formula	system	method	remark	result
cleavage of the AlH(NCO)–H bond in gas-phase AlH2(NCO)	-	ωB97M-V//ωB97X-D3(BJ)	not checked against measurements	bond cleavage energy at 0 K 3.66 eV
the reaction cyclo[CH2CH2CH2CH2CH2CH2]* → cyclo[CH2CH2CH2CH2CH2CH]* + H* on Co(0001)	-	optB88-vdW//rev-vdW-DF2	not checked against measurements	reaction energy E_rxn, non-interacting separate adsorbates 0.39 eV
gas-phase dissociation Nb(NtBu)F3⁻ → Nb(NtBu)F2⁻ + F	-	ωB97M-V//ωB97X-D3(BJ)	not checked against measurements	fragmentation energy at 0 K 5.74 eV
SiMe3(OMe) adsorbed on TiN(111), with a full layer of NH in the places of the next N	coverage 1.08 per nm², intact	RPA@PBEsol//r²SCAN+rVV10	not checked against measurements; an idealized termination	adsorption energy, negative when adsorption is favourable -0.41 eV
thermal AB-cycle ALD of Mo3Si (A = MoO2Br2, B = SiH3Cl) on Si-terminated Mo3Si(110)	doses: 10 Pa for 2 s then 100 Pa for 10 s, with 5 s purges	a mean-field microkinetic model on RPBE//rev-vdW-DF2 (worse than guessing on published processes)	this model missed its lab check; some by-products' volatility is assumed; saturation is unsure, as dense layers rebuild the surface; no growth of Mo3Si, with solid SiO2 favoured; that may be false, as this functional puts deposition too far uphill	net GPC (Mo, 400 °C) 0.022 atoms/nm²; net GPC (Si, 400 °C) 0.043 atoms/nm²
Cs–La pair (neutral atoms, isolated)	lowest electronic state found, relative to the separate atoms	scalar-relativistic r²SCAN	not checked against measurements	potential energy of interaction with the atoms 0.35 Å apart 10880.1 eV; potential energy of interaction with the atoms 0.4 Å apart 7497.6 eV; potential energy of interaction with the atoms 0.45 Å apart 5350.7 eV; potential energy of interaction with the atoms 0.5 Å apart 3820.7 eV; potential energy of interaction with the atoms 0.6 Å apart 2089.1 eV; potential energy of interaction with the atoms 0.7 Å apart 1272.1 eV
amorphous indium gallium zinc oxide with an atomic ratio of In:Ga:Zn = 2:1:1	O atom (bonded to 1 In, 1 Ga and 2 Zn; 3.17 Å from the defect) at interstitial H (charge +1; as a hydroxyl; nearest metals Ga at 2.5 Å, Zn at 2.6 Å, In at 2.7 Å, Zn at 2.8 Å and In at 3.0 Å)	r2SCAN meta-GGA	such values missed their lab check; a learned potential made the glass; includes a lasting rearrangement of the glass; the sign means little, as η is near 1	oxygen-17 quadrupolar coupling C_Q -3.07 MHz; EFG asymmetry parameter η 0.94
freestanding ZrO2 membrane with (111) faces and 10 cation layers, derived from the polar oIII polymorph (Pca2_1)	polar axis c, with 4 H2O taken up on each face and 1 × (H⁺ taken off on the positive face and H⁺ added on the negative face) per 46 Å² cell	r²SCAN+rVV10	not checked against measurements	average bond length d_avg in cation layer 7 counted from the face on the positive side of the polarization 2.148 Å; average bond length d_avg in cation layer 8 counted from the face on the positive side of the polarization 2.148 Å; average bond length d_avg in cation layer 9 counted from the face on the positive side of the polarization 2.147 Å; average bond length d_avg in cation layer 10 counted from the face on the positive side of the polarization 2.148 Å
gas-phase dissociation TaCl2(NMe2)⁺ → TaCl2 + NMe2⁺	-	ωB97M-V//ωB97X-D3(BJ)	not checked against measurements; a ground state's spin is unsure; the ion is taken intact, though it has a lower isomer	fragmentation energy at 0 K 6.36 eV
gaseous AlEt	-	PBE0-D3(BJ)	-	central-atom-to-ligand Al-C distance 1.998 Å; IAO net atomic charge on the central aluminum atom 0.43 e; net atomic charge of the central aluminum atom by Bader partitioning 0.80 e
Si0.5Ge0.5(100)-2×1 capped with one F per dimer atom	etch step (*Si)SiF3 → *SiF + SiF2(g) (SiF2 leaving; once the site has reacted with 2 F2), at a site where one Si atom starts bonded to F at 1.56, F at 1.59, F at 1.60, Si at 2.34 Å, 1.22 nm² cell	HSE06-D3(BJ)//r²SCAN+rVV10	r2SCAN+rVV10 missed its lab check on desorption; one random arrangement of the alloy	ΔE to the separated products 2.52 eV
gaseous Zn(Et)2	from the crystal with space group I41md, 2 formula units per primitive cell	rev-vdW-DF2	-	molecular dipole moment 0.17 D; d_avg(Zn–C) 1.950 Å